{"formula": "rhombohedral ordered Sc₀.₆In₀.₄N", "sg": "R3̄m, #166", "xc": "DFT (r2SCAN)", "volume [Å³ per atom]": 12.0}
{"formula": "MgVSe2", "sg": "Pmma", "xc": "r2SCAN+rVV10", "volume [Å³ per atom]": 19.3}
{"formula": "orthorhombic B1 Cr8", "sg": "Pmmm, #47", "xc": "DFT (r2SCAN)", "volume [Å³ per atom]": 12.0}
{"formula": "orthorhombic C2 K4 N2 S1", "sg": "Pbam, #55", "xc": "DFT (r2SCAN)", "volume [Å³ per atom]": 27.2}
{"formula": "W3Sn2", "sg": "Pmma", "xc": "DFT (r2SCAN)", "volume [Å³ per atom]": 23.3}
{"formula": "ScGe3As5", "sg": "P3m1", "xc": "r2SCAN+rVV10", "volume [Å³ per atom]": 22.9}
{"formula": "hexagonal Ca2 Sn1", "sg": "P6₃/mmc, #194", "xc": "DFT (r2SCAN)", "volume [Å³ per atom]": 30.0}
{"formula": "orthorhombic Co1 Fe3 Ge4 La2", "sg": "C222, #21", "xc": "DFT (r2SCAN)", "volume [Å³ per atom]": 18.1}
{"formula": "monoclinic Ag1 C1 Mo6", "sg": "Cm, #8", "xc": "DFT (r2SCAN)", "volume [Å³ per atom]": 14.7}
{"formula": "trigonal ordered Ga₀.₂Al₀.₈N", "sg": "P3m1, #156", "xc": "DFT (r2SCAN)", "volume [Å³ per atom]": 10.6}
{"formula": "hexagonal B4 Ru3", "sg": "P6₃/mmc, #194", "xc": "DFT (r2SCAN)", "volume [Å³ per atom]": 9.6}
{"formula": "orthorhombic Fe2 Rh1 Ru3 Sn2", "sg": "Amm2, #38", "xc": "DFT (r2SCAN)", "volume [Å³ per atom]": 15.2}
{"formula": "Sr3Zn2O5", "sg": "C2", "xc": "DFT (r2SCAN)", "volume [Å³ per atom]": 15.4}
{"formula": "tetragonal Hf1 Te1", "sg": "P4/nmm, #129", "xc": "DFT (r2SCAN)", "volume [Å³ per atom]": 25.8}
{"formula": "rhombohedral ordered Cs₀.₂₅Rb₀.₇₅Au", "sg": "R3̄m, #166", "xc": "DFT (r2SCAN)", "volume [Å³ per atom]": 43.5}
{"formula": "SrMoO3", "sg": "P63/mmc", "xc": "DFT (r2SCAN)", "volume [Å³ per atom]": 12.8}
{"formula": "monoclinic Bi1 K18 P5", "sg": "Cm, #8", "xc": "r2SCAN+rVV10", "volume [Å³ per atom]": 35.8}
{"formula": "tetragonal Fe1 Ga2 Sn1", "sg": "I4̄, #82", "xc": "DFT (r2SCAN)", "volume [Å³ per atom]": 19.5}
{"formula": "rhombohedral N3 O6 Rh1", "sg": "R3̄, #148", "xc": "r2SCANh", "volume [Å³ per atom]": 11.4}
{"formula": "monoclinic Co1 In1 Pd14 Th4", "sg": "C2/m, #12", "xc": "DFT (r2SCAN)", "volume [Å³ per atom]": 17.8}
{"formula": "orthorhombic Ag1 Ge1 Sr2", "sg": "Amm2, #38", "xc": "r2SCAN+rVV10", "volume [Å³ per atom]": 30.2}
{"formula": "hexagonal Bi1 Se2 Tl1", "sg": "P6₃/mmc, #194", "xc": "r2SCAN+rVV10", "volume [Å³ per atom]": 29.5}
{"formula": "TiSnWO7", "sg": "P21", "xc": "r2SCAN+rVV10", "volume [Å³ per atom]": 11.6}
{"formula": "orthorhombic O3 Tc1", "sg": "Pnma, #62", "xc": "hybrid DFT (HSE06)", "volume [Å³ per atom]": 14.4}